{"formula": "non-crystalline WO3 bearing 4.1 surface OH per nm² to mimic the native oxide of W metal in comparison with non-crystalline SiO2 bearing 4.1 surface OH per nm²", "case": "initial uptake of tricarbonyl(trimethylenemethane)ruthenium with no inhibitor, precursor supplied at 10 Pa", "xc": "transition-state theory on rev-vdW-DF2//r²SCAN+rVV10 (no better than guessing on published processes)", "remark": "this method missed its lab check on sticking probabilities; first steps on ideal surfaces, not a film's selectivity; one patch of a glass that a learned potential made; the limits are for a further step that takes 1 s or no time; the reference surface relaxed to a lower form; the slab has a lower form; this approach missed its lab check on selectivity", "lower limit of log10 of the uptake rate on oxidised W over that on SiO2 at 250 °C": -2.9, "lower limit of log10 of the uptake rate on oxidised W over that on SiO2 at 350 °C": -4.4, "upper bound on log10(rox-W/r_SiO2) at 250 °C": 2.3, "upper bound on log10(rox-W/r_SiO2) at 350 °C": 4.1}